Relaxed structures from a DFT study of H on O's site in a stack of amorphous HfO2 and amorphous SiO2 between TiN(001) electrodes with 1.7 more O per nm²

They can include metastable forms and reference structures, such as a clean host or a free molecule. Learned potentials proposed many of the starting structures, and made any amorphous part.

A periodic cell (HHf35N65O121Si24Ti65), relaxed in r2SCAN:
311
Lattice="10.79 0 0 0 10.79 0 -0.2897 2.055 31.5144" pbc="T T T"
N 6.362 0.289 0.049
N 1.402 3.587 -0.003
N 5.514 4.413 0.025
N 0.545 7.719 0.014
N 8.84 9.409 0.039
N 2.222 10.22 0.039
N 3.91 1.94 0.055
N 8.035 2.739 0.107
Ti 3.463 4.011 0.149
N 9.678 5.271 0.081
Ti 0.98 5.689 0.143
N 7.163 6.876 0.073
Ti 2.623 8.138 0.148
N 4.663 8.547 0.06
Ti 4.292 10.626 0.086
Ti 5.939 2.328 0.172
Ti 5.095 6.488 0.15
Ti 6.391 0.26 2.149
N 8.451 0.685 2.103
Ti 10.525 1.094 2.084
N 1.789 1.511 2.087
Ti 3.839 1.903 2.137
N 5.955 2.336 2.135
Ti 8.085 2.745 2.122
N 10.105 3.171 2.09
Ti 1.348 3.534 2.135
N 3.453 3.999 2.124
N 7.608 4.822 2.109
Ti 9.642 5.244 2.131
N 0.954 5.662 2.112
Ti 3.031 6.076 2.13
N 5.119 6.495 2.125
Ti 7.22 6.919 2.123
N 9.261 7.33 2.093
Ti 0.497 7.772 2.142
N 2.61 8.161 2.121
N 6.786 8.983 2.097
Ti 8.851 9.407 2.116
N 0.129 9.823 2.077
Ti 2.183 10.268 2.115
N 4.288 10.643 2.125
Ti 5.574 4.422 2.169
Ti 4.719 8.587 2.158
N 10.514 1.103 4.241
Ti 5.949 2.329 4.225
N 1.37 3.584 4.234
Ti 3.442 4.001 4.227
N 5.533 4.416 4.245
N 9.674 5.248 4.233
Ti 0.97 5.672 4.215
Ti 5.106 6.496 4.215
N 7.195 6.905 4.25
N 0.546 7.749 4.229
Ti 2.617 8.157 4.234
N 4.708 8.571 4.247
Ti 6.792 8.992 4.236
N 8.854 9.401 4.224
Ti 4.283 10.651 4.248
N 6.37 11.052 4.248
Ti 8.438 0.687 4.298
Ti 1.796 1.512 4.296
N 3.86 1.928 4.264
N 8.024 2.755 4.254
Ti 10.09 3.165 4.282
Ti 7.611 4.825 4.275
N 3.037 6.081 4.253
Ti 9.264 7.323 4.267
Ti 0.133 9.827 4.259
N 2.205 10.238 4.264
N 5.938 2.336 6.349
Ti 1.345 3.596 6.345
N 3.439 4.01 6.329
Ti 5.53 4.422 6.317
Ti 9.666 5.252 6.321
N 0.957 5.674 6.349
N 5.12 6.494 6.327
Ti 0.552 7.754 6.324
N 2.633 8.162 6.342
Ti 4.722 8.565 6.329
Ti 8.865 9.39 6.331
Ti 6.367 11.038 6.349
N 8.435 0.681 6.376
Ti 10.512 1.091 6.376
N 1.783 1.519 6.384
Ti 3.859 1.94 6.425
Ti 8.003 2.766 6.403
N 10.078 3.172 6.391
N 7.599 4.828 6.368
Ti 3.06 6.089 6.399
Ti 7.176 6.898 6.401
N 9.268 7.321 6.379
N 6.791 8.983 6.391
N 0.135 9.819 6.379
Ti 2.205 10.23 6.421
N 4.288 10.642 6.372
Ti 8.4 0.639 8.432
Ti 1.732 1.582 8.438
Ti 5.909 2.348 8.429
Ti 10.088 3.23 8.435
Ti 3.427 4.029 8.373
N 5.505 4.422 8.376
Ti 7.588 4.787 8.445
N 9.677 5.242 8.414
Ti 0.9 5.697 8.425
Ti 5.143 6.506 8.401
N 0.558 7.748 8.439
Ti 2.645 8.154 8.413
N 4.748 8.579 8.407
N 8.871 9.387 8.415
Ti 4.361 10.576 8.384
N 3.835 1.921 8.546
N 1.331 3.629 8.463
N 3.046 6.088 8.518
Ti 9.323 7.313 8.458
Ti 6.82 9.032 8.525
Ti 0.098 9.755 8.457
N 6.351 11.046 8.475
N 10.511 1.104 8.571
N 7.997 2.745 8.618
N 7.21 6.899 8.552
N 2.25 10.233 8.729
O 8.486 0.687 10.474
O 5.809 2.486 10.501
O 7.569 4.764 10.521
O 2.894 8.079 10.457
O 0.16 9.888 10.482
O 1.645 1.933 10.604
O 3.113 4.027 10.573
O 0.981 5.811 10.588
O 5.174 6.452 10.558
O 9.218 7.102 10.553
O 7.125 8.901 10.624
Hf 3.833 2.106 10.678
O 10.066 3.062 10.696
Hf 3.244 6.117 10.655
Hf 7.161 6.784 10.71
Hf 7.757 2.773 10.89
Hf 10.57 1 11.047
Hf 2.146 9.809 10.973
O 3.973 10.842 11.235
Hf 1.011 3.939 11.364
Hf 10.457 7.031 12.037
Hf 7.909 10.148 12.005
O 1.337 8.172 12.377
O 6.8 1.119 12.482
O 1.331 11.103 12.462
O 2.697 5.526 12.621
O 9.418 1.06 12.688
O 10.521 5.034 12.693
O 9.366 8.818 12.725
O 3.821 2.15 12.767
O 7.98 3.432 12.876
O 7.13 6.615 12.877
O 6.111 9.484 12.98
Hf 4.933 11.2 13.153
O 5.164 4.465 13.296
O 1.4 3.156 13.48
Hf 2.243 7.156 13.825
Hf 6.956 4.801 13.881
Hf 3.404 3.97 14.002
O 4.124 7.67 13.976
Hf 8.069 1.723 14.113
Hf 6.084 7.881 14.144
Hf 1.869 1.08 14.224
O 10.515 7.037 14.244
O 3.366 10.376 14.284
O 8.251 10.437 14.384
Hf -0.061 4.485 14.641
Hf 9.886 9.008 14.673
O 0.29 10.73 14.926
O 5.965 11.623 14.937
O 9.786 2.699 14.99
O 1.865 5.474 14.984
O 3.535 2.123 15.115
O 6.835 3.206 15.322
O 8.684 5.032 15.405
O 6.333 6.184 15.414
O 8.011 8.187 15.376
O 1.644 8.358 15.424
O 5.525 9.026 15.818
O 4.241 4.307 15.866
Hf 3.505 9.193 16.056
O 1.309 2.014 16.215
Hf 7.152 10.256 16.205
O 8.213 1.367 16.332
Hf 5.113 2.278 16.253
Hf 10.291 1.091 16.468
Hf 8.379 6.607 16.597
O 3.441 7.063 16.582
O 0.204 5.009 16.68
Hf 1.353 6.737 16.795
O 9.346 9.981 16.751
Hf 4.993 5.801 16.909
O 3.146 10.822 17.014
Hf 8.096 3.315 17.086
O 10.143 7.553 17.062
O 6.048 11.519 17.491
O 6.162 4.038 17.613
O 9.899 2.707 17.78
O 6.779 6.781 17.833
Hf 2.229 1.561 17.97
O 4.094 2.549 18.113
O 1.48 8.493 18.131
O 0.522 11.044 18.089
O 8.778 5.062 18.245
O 7.13 9.367 18.163
Hf 10.34 9.23 18.363
Hf 0.104 4.266 18.577
O 4.223 9.004 18.613
O 1.553 5.846 18.672
O 4.483 6.253 18.815
O 7.465 2.291 18.939
O 1.552 3.106 19.082
Hf 5.817 7.983 19.143
Hf 5.644 3.173 19.339
Hf 7.045 11.067 19.252
H 9.022 7.604 19.467
Hf 2.532 9.214 19.66
O 9.032 10.432 19.862
O 2.766 11.334 19.886
Hf 2.906 5.81 20.132
O 5.378 12.06 20.139
Hf 8.386 5.829 20.171
O 0.442 9.324 20.341
O 6.975 4.328 20.594
O 10.151 4.767 20.565
O 6.393 9.468 20.608
O 4.531 4.531 20.68
O 6.269 6.709 20.719
O 2.992 7.649 20.721
Si 3.966 11.711 20.903
Si 10.019 10.08 21.142
Si 5.842 5.266 21.351
O 1.714 5.164 21.592
O 4.216 10.284 21.642
O 3.788 2.16 21.923
O -0.183 11.352 21.909
Si 0.297 4.548 21.974
Si 5.764 9.868 22.049
O 8.397 6.179 22.066
O 9.289 9.122 22.233
O 0.412 2.981 22.297
O 6.59 11.183 22.525
O 5.74 5.191 22.935
Si 0.478 1.55 22.999
O 5.693 8.774 23.221
O 10.372 5.183 23.281
O 2.014 11.904 23.316
Si 3.401 1.908 23.514
O 6.614 2.821 23.552
Si 8.939 5.9 23.554
O 0.659 8.518 23.552
Si 9.831 8.694 23.72
Si 6.266 12.064 23.872
O 3.215 9.222 23.991
Si 6.43 4.327 24.144
O 4.659 11.871 24.125
O 9.145 7.337 24.247
O 3.223 3.206 24.447
O 7.884 4.993 24.397
Si 4.643 8.595 24.45
O 10.526 12.221 24.422
Si 1.778 8.909 24.668
O 4.362 7.032 24.762
O 9.555 9.841 24.812
O 7.117 11.477 25.064
O 5.426 4.268 25.409
O 1.261 10.224 25.434
Si -0.202 10.933 25.436
O 1.969 7.666 25.691
Si 3.864 3.93 25.776
O 5.148 9.225 25.85
O 2.986 5.257 26.035
Si 3.308 6.811 26.005
Si 7.175 11.588 26.692
O 10.262 11.364 26.92
O 7.881 2.22 26.965
O 3.744 3.14 27.16
O 7.882 10.213 27.163
O 5.635 11.744 27.19
O 3.999 7.4 27.354
Si 4.92 8.748 27.416
O 8.21 4.816 27.592
O 8.668 7.501 27.613
O 1.7 12.443 27.637
O 10.184 3.019 27.828
Si 8.584 3.277 27.988
Si 0.118 12.371 28.027
O 6.314 8.477 28.137
Si 7.907 8.883 28.122
O 4.16 9.912 28.268
Si 2.818 2.559 28.378
Si 8.527 6.129 28.535
Si 4.998 11.29 28.612
O 3.925 12.405 29.205
O 2.075 3.527 29.404
O 9.789 5.645 29.448
O 8.083 2.918 29.474
O 8.66 9.286 29.483
O -0.101 11.797 29.492
O 7.325 6.508 29.556
O 6.229 11.059 29.583
Ti 8.13 2.767 31.298
Ti 1.592 3.577 31.282
Ti 9.869 5.269 31.278
Ti 8.936 9.351 31.3
Ti -0.156 11.849 31.344
Ti 7.27 6.846 31.371
N 10.252 3.185 31.511
N 2.746 8.131 31.495
Ti 6.484 11.063 31.45

A periodic cell (HHf35N65O121Si24Ti65, net moment 1 μB), relaxed in r2SCAN:
311
Lattice="10.79 0 0 0 10.79 0 -0.2897 2.055 31.5144" pbc="T T T"
N 6.379 0.285 0.049
N 5.53 4.409 0.022
N 0.561 7.714 0.01
N 8.856 9.403 0.038
N 2.237 10.214 0.036
N 3.926 1.935 0.053
N 8.052 2.733 0.107
Ti 3.481 4.006 0.145
N 9.695 5.266 0.077
Ti 0.998 5.684 0.139
Ti 5.112 6.483 0.146
N 7.18 6.871 0.073
Ti 2.64 8.133 0.143
N 4.679 8.542 0.06
Ti 4.307 10.621 0.08
Ti 5.956 2.322 0.168
Ti 6.409 0.256 2.147
N 8.469 0.679 2.101
Ti 10.542 1.089 2.08
N 1.806 1.506 2.084
Ti 3.856 1.897 2.134
N 5.973 2.331 2.131
Ti 8.104 2.74 2.121
N 10.123 3.167 2.088
Ti 1.366 3.53 2.131
N 3.471 3.994 2.121
N 7.626 4.817 2.107
Ti 9.661 5.239 2.126
N 0.972 5.658 2.108
Ti 3.049 6.071 2.126
N 5.137 6.49 2.122
Ti 7.24 6.913 2.123
N 9.279 7.324 2.092
Ti 0.514 7.765 2.138
N 2.628 8.156 2.117
N 6.804 8.978 2.094
Ti 8.87 9.403 2.113
N 0.146 9.818 2.074
Ti 2.2 10.263 2.113
N 4.306 10.638 2.121
Ti 5.592 4.417 2.164
Ti 4.737 8.581 2.154
N 10.533 1.098 4.236
Ti 5.968 2.325 4.223
N 8.044 2.749 4.249
N 1.39 3.579 4.23
Ti 3.462 3.997 4.224
N 5.553 4.411 4.242
N 9.694 5.243 4.231
Ti 0.988 5.668 4.21
N 3.056 6.076 4.248
Ti 5.127 6.49 4.218
N 7.216 6.9 4.246
N 0.565 7.744 4.226
Ti 2.637 8.152 4.231
N 4.729 8.565 4.244
Ti 6.813 8.987 4.23
N 8.873 9.396 4.222
Ti 4.304 10.645 4.246
N 6.389 11.047 4.246
Ti 8.458 0.683 4.295
Ti 1.815 1.507 4.293
N 3.88 1.922 4.258
Ti 10.109 3.16 4.279
Ti 7.632 4.819 4.272
Ti 9.284 7.318 4.268
Ti 0.151 9.821 4.255
N 2.224 10.233 4.258
N 5.96 2.331 6.346
Ti 1.365 3.591 6.341
N 3.461 4.006 6.326
Ti 5.553 4.418 6.316
Ti 9.688 5.248 6.321
N 0.978 5.67 6.347
N 5.142 6.489 6.326
Ti 0.57 7.748 6.321
N 2.655 8.157 6.338
Ti 4.749 8.561 6.327
Ti 8.883 9.385 6.33
Ti 6.389 11.03 6.345
N 8.457 0.676 6.375
Ti 10.534 1.086 6.372
N 1.804 1.514 6.381
Ti 3.879 1.936 6.414
Ti 8.025 2.76 6.391
N 10.099 3.167 6.391
N 7.621 4.823 6.37
Ti 3.079 6.082 6.39
Ti 7.201 6.895 6.391
N 9.29 7.316 6.38
N 6.813 8.977 6.393
N 0.157 9.814 6.377
Ti 2.226 10.226 6.408
N 4.309 10.638 6.369
Ti 8.425 0.639 8.435
Ti 1.756 1.572 8.437
Ti 5.935 2.345 8.426
Ti 10.109 3.222 8.441
Ti 3.447 4.027 8.373
N 5.527 4.416 8.369
N 9.7 5.236 8.412
Ti 0.926 5.693 8.43
Ti 5.169 6.501 8.397
N 0.58 7.746 8.433
Ti 2.665 8.153 8.408
N 4.775 8.577 8.397
N 8.893 9.383 8.412
Ti 4.379 10.573 8.38
N 3.859 1.919 8.539
N 1.354 3.625 8.451
Ti 7.613 4.776 8.456
N 3.071 6.084 8.518
Ti 9.341 7.306 8.467
Ti 0.123 9.754 8.459
N 6.374 11.039 8.47
N 10.533 1.1 8.556
N 8.02 2.739 8.609
N 7.231 6.892 8.553
Ti 6.844 9.03 8.554
N 2.271 10.228 8.702
O 2.941 8.087 10.418
O 8.506 0.682 10.466
O 5.838 2.477 10.476
O 7.588 4.748 10.51
O 5.197 6.443 10.531
O 9.232 7.102 10.546
O 0.194 9.894 10.472
O 1.676 1.917 10.588
O 3.14 4.028 10.556
O 1.016 5.816 10.558
O 7.142 8.895 10.619
Hf 3.856 2.1 10.689
O 10.092 3.053 10.691
Hf 3.264 6.124 10.674
Hf 7.186 6.773 10.74
Hf 7.775 2.741 10.934
Hf 2.171 9.803 11.002
Hf 10.595 1.001 11.07
O 3.983 10.842 11.227
Hf 1.035 3.954 11.378
Hf 10.5 7.077 12.029
Hf 7.92 10.159 12.036
O 1.411 8.194 12.329
O 6.818 1.137 12.479
O 1.338 11.102 12.473
O 2.681 5.526 12.601
O 9.411 1.073 12.677
O 3.876 2.162 12.744
O 10.549 5.066 12.663
O 9.374 8.824 12.736
O 7.972 3.435 12.881
O 7.114 6.622 12.863
O 6.122 9.501 12.982
Hf 4.941 11.215 13.195
O 5.159 4.477 13.305
O 1.426 3.148 13.432
Hf 2.251 7.179 13.834
Hf 6.964 4.811 13.901
O 4.152 7.629 13.922
Hf 3.403 3.978 13.999
Hf 8.082 1.752 14.146
O 10.642 7.115 14.169
Hf 6.086 7.892 14.153
Hf 1.869 1.066 14.257
O 3.377 10.387 14.302
O 8.253 10.458 14.384
Hf -0.077 4.484 14.623
Hf 9.879 8.997 14.729
O 9.832 2.688 14.934
O 0.287 10.715 14.95
O 5.981 11.682 14.941
O 1.873 5.471 14.976
O 3.528 2.131 15.086
O 8.757 5.198 15.145
O 6.877 3.266 15.408
O 6.344 6.184 15.423
O 7.988 8.197 15.372
O 1.709 8.381 15.426
O 5.514 9.071 15.795
O 4.237 4.299 15.866
O 1.306 2.029 16.222
Hf 3.515 9.204 16.158
Hf 7.148 10.281 16.214
O 8.238 1.375 16.319
Hf 5.077 2.314 16.279
Hf 10.294 1.102 16.48
Hf 8.387 6.558 16.545
O 3.452 7.045 16.568
O 0.133 5.051 16.652
Hf 1.35 6.731 16.762
O 9.311 10.002 16.771
Hf 4.99 5.788 16.926
O 10.146 7.618 16.864
O 3.13 10.878 17.023
Hf 7.993 3.191 17.309
O 6.086 11.604 17.496
O 6.074 3.999 17.689
O 9.884 2.706 17.804
O 6.756 6.762 17.817
Hf 2.173 1.582 18.016
O 4.033 2.544 18.131
O 1.459 8.488 18.088
O 0.502 11.047 18.096
O 8.69 5.044 18.155
O 7.078 9.39 18.151
Hf 10.313 9.183 18.345
O 4.198 8.999 18.535
Hf 0.045 4.315 18.586
O 1.531 5.856 18.629
O 4.454 6.231 18.812
O 7.438 2.273 19.059
O 1.503 3.155 19.087
Hf 5.809 7.939 19.153
H 9.397 7.517 19.328
Hf 7.021 11.023 19.297
Hf 5.545 3.152 19.415
Hf 2.513 9.218 19.619
O 9.005 10.422 19.857
O 2.724 11.331 19.911
Hf 2.853 5.816 20.119
Hf 8.231 5.991 20.094
O 5.325 12.016 20.143
O 0.445 9.353 20.312
O 10.098 4.781 20.509
O 6.877 4.35 20.578
O 6.351 9.463 20.619
O 4.427 4.499 20.694
O 2.964 7.666 20.685
O 6.086 6.717 20.779
Si 3.926 11.682 20.93
Si 10.023 10.095 21.119
Si 5.745 5.248 21.361
O 1.65 5.203 21.568
O 4.176 10.258 21.668
O 3.784 2.146 21.939
Si 0.219 4.574 21.906
O -0.19 11.38 21.878
O 8.315 6.263 22.005
Si 5.73 9.852 22.064
O 9.304 9.141 22.218
O 0.386 3.014 22.285
O 6.55 11.176 22.531
O 5.639 5.144 22.945
Si 0.452 1.581 22.976
O 10.288 5.206 23.211
O 5.682 8.768 23.245
O 1.985 11.928 23.315
Si 3.379 1.912 23.529
Si 8.868 5.939 23.476
O 6.594 2.811 23.572
O 0.65 8.502 23.569
Si 9.821 8.697 23.706
Si 6.238 12.057 23.88
O 3.206 9.213 24.011
Si 6.391 4.325 24.138
O 4.631 11.87 24.149
O 9.101 7.354 24.214
O 7.829 5.03 24.344
O 10.5 12.228 24.402
O 3.208 3.212 24.463
Si 4.632 8.587 24.469
Si 1.764 8.905 24.68
O 4.351 7.027 24.791
O 9.546 9.843 24.804
O 7.097 11.463 25.066
O 5.416 4.266 25.43
O 1.251 10.234 25.426
Si -0.213 10.942 25.414
O 1.96 7.676 25.723
Si 3.854 3.934 25.788
O 5.137 9.22 25.871
Si 3.295 6.811 26.031
O 2.973 5.257 26.067
Si 7.17 11.581 26.688
O 10.259 11.37 26.905
O 7.881 2.211 26.966
O 3.744 3.135 27.17
O 7.881 10.21 27.167
O 5.635 11.74 27.2
O 3.992 7.396 27.383
Si 4.916 8.741 27.434
O 8.215 4.809 27.59
O 8.669 7.497 27.611
O 1.704 12.43 27.648
O 10.189 3.014 27.831
Si 8.589 3.269 27.981
Si 0.119 12.362 28.018
Si 7.907 8.878 28.117
O 6.316 8.472 28.151
O 4.165 9.906 28.294
Si 2.822 2.55 28.382
Si 8.534 6.122 28.527
Si 5.003 11.286 28.62
O 3.932 12.403 29.218
O 2.078 3.52 29.409
O 9.798 5.642 29.442
O 8.093 2.914 29.473
O 8.669 9.277 29.479
O -0.102 11.787 29.486
O 7.337 6.498 29.557
O 6.241 11.059 29.587
Ti 8.147 2.764 31.292
Ti 1.604 3.573 31.277
Ti 9.885 5.266 31.267
Ti 8.951 9.345 31.289
Ti -0.141 11.841 31.332
Ti 7.286 6.84 31.367
Ti 6.501 11.058 31.447
N 10.268 3.18 31.507
N 1.128 5.637 31.507
N 2.764 8.127 31.493

A periodic cell (HHf35N65O121Si24Ti65, net moment 1 μB), relaxed in r2SCAN:
311
Lattice="10.79 0 0 0 10.79 0 -0.2897 2.055 31.5144" pbc="T T T"
N 6.378 0.286 0.049
N 5.529 4.41 0.022
N 0.559 7.715 0.009
N 8.855 9.403 0.038
N 2.235 10.214 0.035
N 3.925 1.936 0.052
N 8.051 2.734 0.106
Ti 3.48 4.007 0.144
N 9.694 5.267 0.076
Ti 0.997 5.685 0.138
Ti 5.111 6.484 0.145
N 7.179 6.872 0.073
Ti 2.639 8.134 0.143
N 4.678 8.543 0.06
Ti 4.306 10.623 0.079
Ti 5.955 2.323 0.168
Ti 6.409 0.257 2.146
N 8.468 0.681 2.101
Ti 10.542 1.09 2.079
N 1.805 1.508 2.083
Ti 3.855 1.898 2.133
N 5.972 2.332 2.131
Ti 8.103 2.741 2.12
N 10.122 3.168 2.087
Ti 1.365 3.531 2.131
N 3.47 3.995 2.121
N 7.625 4.818 2.107
Ti 9.66 5.24 2.126
N 0.971 5.659 2.108
Ti 3.048 6.072 2.126
N 5.136 6.491 2.122
Ti 7.239 6.914 2.123
N 9.278 7.325 2.092
Ti 0.513 7.766 2.137
N 2.627 8.157 2.116
N 6.804 8.979 2.094
Ti 8.87 9.404 2.112
N 0.146 9.819 2.073
Ti 2.198 10.264 2.112
N 4.305 10.639 2.121
Ti 5.591 4.418 2.164
Ti 4.736 8.583 2.154
N 10.532 1.099 4.236
Ti 5.968 2.326 4.223
N 8.043 2.751 4.249
N 1.389 3.58 4.23
Ti 3.461 3.998 4.224
N 5.552 4.412 4.241
N 9.693 5.244 4.23
Ti 0.988 5.669 4.209
N 3.056 6.077 4.247
Ti 5.126 6.492 4.218
N 7.215 6.901 4.246
N 0.565 7.745 4.225
Ti 2.636 8.153 4.231
N 4.729 8.567 4.243
Ti 6.813 8.988 4.229
N 8.873 9.397 4.222
Ti 4.303 10.646 4.245
N 6.389 11.048 4.245
Ti 8.458 0.684 4.295
Ti 1.815 1.508 4.292
N 3.879 1.924 4.257
Ti 10.109 3.161 4.279
Ti 7.631 4.821 4.272
Ti 9.284 7.319 4.267
Ti 0.151 9.822 4.255
N 2.224 10.235 4.257
N 5.96 2.332 6.346
Ti 1.365 3.593 6.341
N 3.461 4.007 6.325
Ti 5.553 4.42 6.315
Ti 9.688 5.249 6.321
N 0.978 5.671 6.346
N 5.142 6.491 6.325
Ti 0.569 7.749 6.32
N 2.655 8.159 6.337
Ti 4.75 8.562 6.326
Ti 8.883 9.387 6.33
Ti 6.39 11.032 6.345
N 8.457 0.677 6.375
Ti 10.534 1.088 6.372
N 1.804 1.516 6.38
Ti 3.879 1.938 6.413
Ti 8.026 2.761 6.39
N 10.099 3.168 6.391
N 7.622 4.825 6.37
Ti 3.079 6.084 6.388
Ti 7.201 6.897 6.391
N 9.29 7.317 6.38
N 6.814 8.979 6.392
N 0.157 9.816 6.377
Ti 2.227 10.227 6.407
N 4.309 10.639 6.368
Ti 8.425 0.64 8.435
Ti 1.757 1.573 8.436
Ti 5.936 2.347 8.426
Ti 10.109 3.224 8.441
Ti 3.448 4.029 8.372
N 5.528 4.418 8.369
N 9.7 5.237 8.412
Ti 0.926 5.696 8.429
Ti 5.171 6.502 8.396
N 0.58 7.747 8.432
Ti 2.666 8.155 8.406
N 4.776 8.578 8.395
N 8.893 9.385 8.413
Ti 4.38 10.575 8.379
N 3.86 1.921 8.539
N 1.354 3.626 8.451
Ti 7.614 4.778 8.456
N 3.072 6.086 8.516
Ti 9.341 7.308 8.467
Ti 0.124 9.756 8.458
N 6.374 11.041 8.47
N 10.534 1.101 8.556
N 8.021 2.74 8.61
N 7.231 6.893 8.555
Ti 6.845 9.031 8.556
N 2.272 10.23 8.7
O 2.946 8.091 10.414
O 8.507 0.684 10.467
O 5.839 2.479 10.476
O 7.59 4.75 10.511
O 5.199 6.444 10.53
O 9.232 7.103 10.546
O 0.195 9.895 10.472
O 1.677 1.917 10.586
O 3.14 4.03 10.556
O 1.019 5.821 10.556
O 7.141 8.895 10.621
Hf 3.857 2.102 10.689
O 10.093 3.054 10.692
Hf 3.266 6.127 10.672
Hf 7.187 6.773 10.745
Hf 7.774 2.743 10.934
Hf 2.174 9.806 10.999
Hf 10.596 1.002 11.069
O 3.985 10.844 11.228
Hf 1.037 3.956 11.375
Hf 10.509 7.081 12.022
Hf 7.92 10.159 12.037
O 1.42 8.203 12.323
O 6.82 1.138 12.48
O 1.339 11.106 12.472
O 2.688 5.534 12.6
O 9.413 1.071 12.677
O 3.887 2.168 12.742
O 10.554 5.07 12.658
O 9.372 8.821 12.735
O 7.968 3.438 12.883
O 7.11 6.622 12.87
O 6.122 9.501 12.986
Hf 4.944 11.221 13.198
O 5.162 4.488 13.325
O 1.433 3.153 13.426
Hf 2.256 7.186 13.83
Hf 6.972 4.812 13.915
O 4.159 7.63 13.935
Hf 3.403 3.987 14.006
Hf 8.089 1.754 14.145
O -0.127 7.125 14.158
Hf 6.092 7.896 14.16
Hf 1.871 1.066 14.257
O 3.379 10.39 14.303
O 8.25 10.455 14.384
Hf -0.073 4.484 14.617
Hf 9.877 8.992 14.729
O 9.847 2.686 14.921
O 0.29 10.706 14.95
O 5.979 11.687 14.946
O 1.882 5.473 14.975
O 3.528 2.14 15.082
O 8.773 5.218 15.121
O 6.883 3.274 15.424
O 7.992 8.195 15.381
O 1.727 8.379 15.432
O 6.364 6.191 15.454
O 5.52 9.075 15.803
O 4.237 4.303 15.882
O 1.311 2.024 16.223
Hf 3.523 9.205 16.164
Hf 7.152 10.288 16.218
O 8.251 1.375 16.303
Hf 5.072 2.319 16.285
Hf 10.3 1.099 16.475
Hf 8.4 6.547 16.549
O 0.135 5.051 16.646
O 3.468 7.041 16.578
Hf 1.365 6.726 16.759
O 10.16 7.623 16.842
O 9.304 10.004 16.777
Hf 5.003 5.781 16.942
O 3.154 10.89 17.018
Hf 7.98 3.156 17.342
O 6.115 11.636 17.501
O 6.067 3.986 17.709
O 9.883 2.688 17.808
O 6.796 6.736 17.882
Hf 2.173 1.575 18.02
O 4.026 2.541 18.139
O 8.693 5.014 18.136
O 1.463 8.481 18.091
O 0.509 11.034 18.09
O 7.056 9.395 18.155
Hf 10.319 9.179 18.334
O 4.189 9.001 18.545
Hf 0.042 4.309 18.577
O 1.529 5.85 18.625
O 4.453 6.233 18.82
O 7.44 2.267 19.104
O 1.498 3.148 19.085
Hf 5.798 7.941 19.169
H 9.349 7.522 19.274
Hf 7.022 11.016 19.313
Hf 5.532 3.14 19.433
Hf 2.506 9.207 19.631
O 9.002 10.423 19.856
O 2.711 11.322 19.918
Hf 2.845 5.807 20.12
Hf 8.2 5.995 20.062
O 5.313 11.999 20.143
O 0.432 9.336 20.308
O 10.088 4.798 20.488
O 6.856 4.36 20.575
O 6.347 9.46 20.631
O 4.411 4.493 20.699
O 2.95 7.655 20.696
O 6.051 6.729 20.802
Si 3.916 11.671 20.935
Si 10.017 10.086 21.118
Si 5.726 5.252 21.367
O 1.64 5.184 21.562
O 4.163 10.245 21.672
O 3.784 2.139 21.939
Si 0.198 4.576 21.89
O -0.186 11.359 21.885
O 8.298 6.254 21.98
Si 5.718 9.846 22.073
O 9.291 9.134 22.212
O 0.332 3.01 22.264
O 6.532 11.175 22.538
O 5.62 5.14 22.949
Si 0.433 1.587 22.972
O 10.276 5.219 23.194
O 5.671 8.765 23.256
O 1.97 11.956 23.317
Si 3.371 1.923 23.53
Si 8.848 5.939 23.453
O 6.575 2.808 23.575
O 0.632 8.487 23.572
Si 9.804 8.692 23.702
Si 6.221 12.056 23.887
O 3.19 9.204 24.008
Si 6.379 4.324 24.138
O 9.072 7.353 24.199
O 4.613 11.87 24.157
O 7.821 5.026 24.328
O 10.48 12.23 24.398
O 3.211 3.229 24.457
Si 4.616 8.584 24.476
Si 1.748 8.898 24.679
O 4.338 7.024 24.802
O 9.533 9.841 24.798
O 7.084 11.462 25.069
O 5.413 4.272 25.438
O 1.238 10.235 25.411
Si -0.227 10.941 25.407
O 1.947 7.675 25.73
Si 3.851 3.939 25.792
O 5.116 9.223 25.878
Si 3.281 6.812 26.042
O 2.965 5.256 26.082
Si 7.161 11.579 26.691
O 10.254 11.366 26.901
O 7.874 2.208 26.968
O 3.739 3.127 27.166
O 7.874 10.207 27.167
O 5.626 11.737 27.203
O 3.977 7.399 27.393
Si 4.904 8.742 27.44
O 8.211 4.808 27.59
O 8.663 7.496 27.609
O 1.7 12.425 27.65
O 10.185 3.01 27.826
Si 8.585 3.267 27.98
Si 0.114 12.358 28.015
Si 7.9 8.876 28.117
O 6.308 8.471 28.15
O 4.158 9.906 28.306
Si 2.817 2.548 28.381
Si 8.53 6.121 28.526
Si 4.999 11.286 28.626
O 3.928 12.405 29.221
O 2.074 3.521 29.407
O 9.795 5.642 29.441
O 8.092 2.914 29.474
O 8.663 9.276 29.478
O -0.108 11.786 29.485
O 7.334 6.498 29.557
O 6.24 11.061 29.588
Ti 8.146 2.765 31.292
Ti 1.602 3.573 31.276
Ti 9.884 5.268 31.265
Ti 8.949 9.345 31.288
Ti -0.142 11.841 31.331
Ti 7.284 6.841 31.367
Ti 6.5 11.06 31.448
N 10.267 3.181 31.506
N 1.127 5.638 31.506
N 2.763 8.128 31.492
